Computed values

Rh diffusion along the (10-11)[1-210] symmetric tilt grain boundary in hcp Ru by RPBE (remark: the same calculation in r2SCAN missed its lab check) → migration barrier of the pair of substitutional Rh and a vacancy on Ru sites (along [1-210]) 1.78 eV, migration barrier of the pair of substitutional Rh and a vacancy on Ru sites (along [10-1-2]) 2.31 eV